DFT results

At the HSE06 on r²SCAN geometries level, an O atom (bonded to 1 In and 2 Ga; to 1 In, 2 Ga and 1 Zn without the defect; 3.29 Å from the defect) at an O vacancy holding one H (charge +1; as H on metal; the missing O was bonded to 1 In, 1 Ga and 1 Zn; nearest metals In at 2.1 Å, Zn at 2.4 Å, Ga at 3.3 Å, In at 3.5 Å and Zn at 3.7 Å) in InGaZnO4 in a low-density amorphous state at 5.24 g/cm³ (remark: such values missed their lab check; a learned potential made the glass; includes a lasting rearrangement of the glass) shows a ¹⁷O quadrupole coupling C_Q (eQV_zz/h) of 4.28 MHz.